HSE06+D3 predicts that SeOF2 [P2_1/m] has a mass per unit volume of 3.226 g/cm^3 and a lattice angle β of the conventional cell of 107.8 deg.
DFT-PBEsol gives InNi [Cmmm] (at a pressure of 9 GPa) a mass per unit volume of 10.22 g/cm^3, a mean nearest-neighbor separation of 2.633 angstrom and a mean In-site bond distance (CN = 12) of 2.771 angstrom.
DFT (r2SCAN) gives Cr5Se4 [I4/m] (remark: doubtful: a missing or small moment may come from starting with too little spin, or none) a mass per unit volume of 6.609 g/cm^3, a mean nearest-neighbor separation of 2.445 angstrom, a lattice constant a of 8.917 angstrom, a c-axis length of 3.640 angstrom and an average distance from the Cr site to its first coordination shell of 2.475 angstrom.
DFT (r2SCAN) predicts that Ti3RuRh2 [P4/mmm] has a mass per unit volume of 8.506 g/cm^3, a mean nearest-neighbor separation of 2.661 angstrom, a lattice constant a of 3.107 angstrom, a c-axis length of 9.112 angstrom and a mean Ru-site bond distance (CN = 8) of 2.659 angstrom.
DFT (r2SCAN) predicts that TaZr4N4 [I4/m] has a mass per unit volume of 8.570 g/cm^3, a mean nearest-neighbor separation of 2.218 angstrom, a lattice constant a of 7.090 angstrom, a c-axis length of 4.639 angstrom and a mean Ta-site bond distance (CN = 4) of 2.209 angstrom.
DFT (r2SCAN) gives AlZnRh4Sc2 [R-3m] a mass per unit volume of 8.342 g/cm^3, a mean nearest-neighbor separation of 2.653 angstrom, a lattice constant a of 4.372 angstrom, a c-axis length of 21.43 angstrom and a mean Al-site bond distance (CN = 8) of 2.657 angstrom.
rev-vdW-DF2 predicts that ZnBi [Pmma] has a mass per unit volume of 9.713 g/cm^3, a mean nearest-neighbor separation of 2.876 angstrom, a lattice constant a of 5.268 angstrom, a unit cell dimension b of 4.222 angstrom, a c-axis length of 8.436 angstrom and an average distance from the Zn site to its first coordination shell of 2.995 angstrom.
DFT (r2SCAN) predicts that Hg3Zn2S2Te3 [Imm2] has a mass per unit volume of 6.875 g/cm^3, a mean nearest-neighbor separation of 2.597 angstrom, a lattice constant a of 4.327 angstrom, a unit cell dimension b of 4.327 angstrom, a c-axis length of 30.43 angstrom and a mean Hg-site bond distance (CN = 4) of 2.738 angstrom.
DFT-PBEsol predicts that Ru2Ni2Ti2ZrHf [P-4m2] has a mass per unit volume of 9.453 g/cm^3, a mean nearest-neighbor separation of 2.683 angstrom, a lattice constant a of 4.403 angstrom, a c-axis length of 6.207 angstrom and a mean Ni-site bond distance (CN = 8) of 2.694 angstrom.
DFT-PBEsol predicts that NaBrF2 [R-3m] has a mass per unit volume of 3.216 g/cm^3, a mean nearest-neighbor separation of 2.088 angstrom, a lattice constant a of 3.767 angstrom, a c-axis length of 17.75 angstrom and a mean Na-site bond distance (CN = 6) of 2.381 angstrom.
DFT-PBEsol predicts that W [I4/mmm] has a mass per unit volume of 19.05 g/cm^3, a mean nearest-neighbor separation of 2.664 angstrom, a lattice constant a of 2.664 angstrom, a c-axis length of 4.516 angstrom and a mean W-site bond distance (CN = 12) of 2.848 angstrom. Experimentally, W (bcc, Im-3m) has a density of 19.3 g/cm³ (wire).
DFT-PBEsol predicts that Zn3Cu2PdHf3 [P-62m] has a mass per unit volume of 11.40 g/cm^3, a mean nearest-neighbor separation of 2.620 angstrom, a lattice constant a of 7.150 angstrom and a mean Pd-site bond distance (CN = 9) of 2.656 angstrom.
hybrid DFT (HSE06) predicts that CrMgF5 [C2/c] has a mass per unit volume of 3.370 g/cm^3, a mean nearest-neighbor separation of 1.899 angstrom, a lattice constant a of 8.393 angstrom, a unit cell dimension b of 6.134 angstrom, a c-axis length of 7.292 angstrom and a lattice angle β of the conventional cell of 115.9 deg.
hybrid DFT (HSE06) predicts that CaRbH3 [Pm-3m] ((001)-plane biaxial strain: +1.6%) has a mass per unit volume of 2.239 g/cm^3, a mean nearest-neighbor separation of 2.465 angstrom, a d_min(Rb–first shell) of 3.219 angstrom, a maximum first-shell Rb–neighbour separation r_max of 3.255 angstrom and a strain perpendicular to the (001) plane of -0.645 %.
DFT-PBEsol gives SnCdBe4S6 [P2/m] a mass per unit volume of 4.249 g/cm^3, a mean nearest-neighbor separation of 2.361 angstrom, a lattice constant a of 5.950 angstrom, a unit cell dimension b of 3.406 angstrom, a c-axis length of 8.862 angstrom and a lattice angle β of the conventional cell of 90.84 deg.
DFT (r2SCAN) predicts that SnInO3 [P-31m] has a mass per unit volume of 5.433 g/cm^3, a mean nearest-neighbor separation of 2.021 angstrom, a lattice constant a of 5.490 angstrom, a c-axis length of 6.592 angstrom and a mean Sn-site bond distance (CN = 3) of 1.985 angstrom.